When S1 Se1 U1 in Pnma, #62 is calculated with DFT (r2SCAN), the cell volume per atom is 22 A^3/atom.
We ran r2SCAN+rVV10 on Li2HgSiTe4 in I-42m (face: (0 0 1)) (remark: with most of the surface rearranged) and found that its area-weighted mean surface energy from the Wulff construction is 0.34 J/m2, its relative area of the most exposed facet family in the Wulff construction is 66 %, its ECS flatness is 1.27, its crystal elongation from the Wulff construction is 1, its ECS sphericity is 0.90 and its formation energy E$_f$ of 5 nm NPs is -0.430 eV per atom.